Computed values

Crystal	Space group	Case	Functional	DOS near E_F (about ±0.4 eV) [states/eV per atom]
NiAs-type ScTe	P63/mmc	W_Sc, 25% W	rev-vdW-DF2	0.793